PtIrTi2Ge2 [P-4m2, #115] by rSCAN (remark: doubtful: it includes the strain energy of another functional's geometry) → enthalpy of mixing ΔH_mix from the F-43m end members TiPtGe and TiIrGe -4.447 meV/atom